With HSE06 on r2SCAN geometries, we obtain for an O atom (bonded to 1 In and 2 Ga; to 2 In and 2 Ga without the defect; 2.00 Å from the defect) at interstitial H (charge +1; as a hydroxyl; nearest metals In at 2.5 Å, Ga at 2.6 Å, In at 2.6 Å, Ga at 2.8 Å and In at 2.8 Å) in amorphous In-Ga-O with In:Ga = 2:1 (remark: such values missed their lab check; a learned potential made the glass) a NQCC C_Q for ¹⁷O of 3.47 MHz.
With ωB97M-V/SMD//B3LYP-D4, we obtain for Si–F bond scission via acid hydrolysis with H$_{3}$O⁺(aq) in the post-halogen-etch silicon model cluster Si(SiH$_{3}$)$_{3}$–F (6 extra explicit H2O, [etchant] = 1 M, direct route, no adduct) (remark: this method missed its lab check; probably too high, as the hydronium must stay beside the bond) a contribution of the gas-phase electronic energy to Δ‡G at T = 25 °C of 37.5 kJ/mol, a ΔΔG‡_solv (continuum model, 25 °C) of -24.1 kJ/mol, a ZPE contribution to ΔG‡ at 25 °C of -4.4 kJ/mol, a thermal correction to ΔH‡ at 25 °C (ZPE not included) of 2.7 kJ/mol and an entropy term (-TΔS) of the free energy barrier at 25 °C of 46.4 kJ/mol.
With harmonic transition-state theory on rev-vdW-DF2, we obtain for the reaction HfCp2NCl* → HfCp2N* + Cl* on Hf/N-terminated HfN(100) (remark: this method missed its lab check on barriers; an adsorbate's ring lies on the surface, and has nearly left its metal) a log10 of the reverse reaction rate per site in s⁻¹ at unit coverages and 300 °C of 0.4.
Calculations on decomposition of adsorbed Mo(CH$_{2}$CHCHCH$_{2}$)$_{3}$ to adsorbed Mo(CH$_{2}$CHCHCH$_{2}$)$_{2}$ and adsorbed CH$_{2}$CHCHCH$_{2}$ on Mo(110) with 11.4 preadsorbed O atoms per nm² (lateral cell area: 1.75 nm²) with optB88-vdW//rev-vdW-DF2 (remark: the same calculation in rev-vdW-DF2 missed its lab check on clean surfaces' barriers; the layer has a lower arrangement that the search missed; the barrier may be far too high, as the path may not begin at the reactant's lowest pose; the layer rearranges into a higher form than its reference, and a lower one may exist; any barrier to entering the layer is left out; only an estimate, as no saddle converged) yield an apparent activation energy relative to the gas-phase reactant of -0.04 eV.
Calculations on a C atom (bonded to H and 2 C, and to Ti of the surface) of intact adsorbed RuCp2 on bare C54-TiSi2(001) (coverage 0.64 per nm²) with r2SCAN ΔSCF on r2SCAN+rVV10 geometries (remark: not checked against measurements; the thin slab distorts; the surface is metastable, as it has a lower form; partly dissociated, with a bond stretched by over 18%; a bond of the surface opens) yield a C 1s CLS (reference: C bonded to H, 2 C and Ru in RuCp2 gas, adsorbate-free surface WF added) of -2.63 eV, an initial-state part of the C 1s shift (relative to C bonded to H, 2 C and Ru in gaseous RuCp2, after adding the adsorbate-free surface's work function) of -0.43 eV and a final-state (screening) part of the C 1s shift (relative to C bonded to H, 2 C and Ru in gaseous RuCp2, after adding the adsorbate-free surface's work function) of -2.20 eV.
Calculations on Os on Zn's site in wurtzite ZnO [P63mc] (charge +1, spin 3/2, about Cs symmetry, nucleus: O with 3 Zn at 1.95 to 1.97 Å and 1 Os at 2.25 Å, 2.25 Å from the atom with the most spin) with DD-PBE0 on HSE06 geometries (remark: the ground state is unsure) yield a ¹⁷O A$_{iso}$ of -41.7 MHz, an A$_{dip}$(¹⁷O) (A∥ = A$_{iso}$ + 2A_dip) of -5.18 MHz, an oxygen-17 quadrupole coupling constant (QCC) of 1.38 MHz and a site spin magnetisation (Voronoi-cell integration) of 0.167 electrons.
With HISS, we obtain for C interstitial near the nitrided SiO$_{2}$/4H-SiC interface on the polar faces (1.8 Å into the amorphous SiO2 from interface 1, the Si face, (0001), of 4H-SiC against nitrided SiO2, bonded to 1 C + 1 H at charge +2, bonded to 1 C + 2 Si at charge -2) (remark: one site in one model; one charge is only metastable; not converged with the cell's size; the same calculation in HSE06 missed its lab check) a trap energy E$_{T}$ − E$_{V}$ for the -1/-2 transition, with E$_{V}$ of 4H-SiC of 3.86 eV.
With LDA, we obtain for Ni substituting for Al at the Σ3 (111)[1$\bar{1}$0] symmetric tilt grain boundary in CsCl-type RuAl (1.62 solute atoms/nm²) a m_Ni, magnetic moment of the Ni solute of 0.00 μB.